Computed values

At the r²SCAN+rVV10 level, tetragonal Cs2CuAuBr6 (space group P42/mnm, no. 136) shows a formation energy per atom of -1.08 eV atom⁻¹.

According to r2SCAN meta-GGA, monoclinic NiTeSe (space group P21/c, no. 14) has a ρ_calc of 6.97 g/cm3, a ΔE vs. competing phases of 6 meV/atom, an atomisation energy per atom of 3.42 eV atom⁻¹ and an electronic density of states at the Fermi level N(E_F) of 0.45 per eV per atom. When NiTeSe (kitkaite, hexagonal, P-3m1) is measured, the density is 7.19 g/cm³.

According to r2SCAN meta-GGA, hexagonal KCaAs (space group P63/mmc, no. 194) has a formation energy per atom of -0.94 eV atom⁻¹.

At the DD-RSH-CAM with spin-orbit coupling level, orthorhombic BeInAlS4 (space group Pnma, no. 62) shows a calculated VBM–CBM gap of 3.07 eV.

According to r2SCAN meta-GGA, tetragonal LiMn2AsS (space group P4/nmm, no. 129) has a ρ_calc of 3.90 g/cm3 and an atomisation energy per atom of 3.61 eV atom⁻¹.

At the HSE06 hybrid DFT level, tetragonal BeP2O6 (space group I-42d, no. 122) shows a calculated VBM–CBM gap of 8.28 eV.

According to DD-RSH-CAM with spin-orbit coupling, monoclinic LiGe2N3 (space group Cc, no. 9) has a calculated minimum direct energy gap less the fundamental gap with the dielectric-dependent range-separated hybrid DD-RSH-CAM of 0.00 eV.

At the DFT (PBE) level, Ti3BeBO (space group Cmcm) shows a B_0 of 181 GPa.